Calculated properties

cubic CrMn2Ni in No. 225 / DFT-LDA (remark: doubtful) / net magnetic moment μ: 0.9 μ_B/atom
monoclinic KLa2NbO6 in No. 12, (001) biaxial strain, ε = -1% / DFT (PBEsol) / strain energy per atom: 1.984 meV per atom / mean in-plane stress σ_∥ (positive = tensile): -2.090 GPa
tetragonal Rh2PdSi2 in No. 127 / hybrid DFT (HSE06) / density of states within about 0.2 eV of the Fermi energy: 0.295 states/eV per atom
Nb2V2Au3 in P3m1 / DFT (PBEsol) (remark: not the ground state) / bulk modulus K: 170 GPa
orthorhombic La2InSi2 in No. 71 / DFT (PBEsol) / longitudinal wave velocity of the polycrystalline aggregate: 4.598 km/s / v_t (polycrystal): 2.663 km/s / Debye temperature from elastic constants: 304.0 K
HfZrCSe in R3m / DFT (PBEsol) / basal-plane ρλ: 66.69 10⁻¹⁶ Ω m² / (ρλ)_c: 108.4 10⁻¹⁶ Ω m² / ν_H: 0.210 / longitudinal wave velocity of the polycrystalline aggregate: 5.915 km/s / v_t (polycrystal): 3.584 km/s / Debye temperature from elastic constants: 471.1 K
Sr2RhAl in R3m / PET-OMat-S (machine-learned potential) / cell volume per atom: 34 Å³/atom
tetragonal Sr4CoAu in No. 123 / DFT (r2SCAN) / a-axis length: 5.423 Å / c lattice constant: 7.697 Å / density ρ: 4.449 g/cc / average nearest-neighbor distance ⟨d_NN⟩: 3.314 Å
rhombohedral Ca2BiNbO6 in No. 148 / MACE-MPA-0 (machine-learned potential) / elastic modulus C44: 52.54 GPa / ν_H: 0.302 / longitudinal wave velocity of the polycrystalline aggregate: 5.980 km/s / v_t (polycrystal): 3.186 km/s / Debye temperature from elastic constants: 433.7 K
IrRu3 in Imm2 / DFT (r2SCAN) / formation energy: 0.0 eV/atom
Ag2ScBO4 in I-4, +1.2% shear strain between [100] and [001] / DFT (PBEsol) / strain energy per atom: 0.021 meV per atom / shear component of the stress tensor: 0.057 GPa
cubic AuCu4In in No. 216 / hybrid DFT (HSE06) / density of states within about 0.2 eV of the Fermi energy: 0.340 states/eV per atom
orthorhombic Sc2AgZn in No. 63 / DFT (PBEsol) / density of states within about 0.2 eV of the Fermi energy: 0.815 states/eV per atom / modulus of rigidity (Hill average): 32.40 GPa / Young's modulus E in the Hill approximation: 86.42 GPa / ν_H: 0.334 / longitudinal wave velocity of the polycrystalline aggregate: 4.712 km/s / v_t (polycrystal): 2.355 km/s
tetragonal ScHfPtZn in No. 99 / optB88-vdW (remark: doubtful) / density of states within about 0.2 eV of the Fermi energy: 0.552 states/eV per atom / average Fermi velocity: 3.653 10⁵ m/s
orthorhombic V5NbC2N4 in No. 38 / DFT (r2SCAN) / density of states within about 0.4 eV of the Fermi energy: 0.334 states/eV per atom
monoclinic Mg2Zn4Sb3As in No. 8 / DFT (PBEsol) / formation energy: -0.1 eV/atom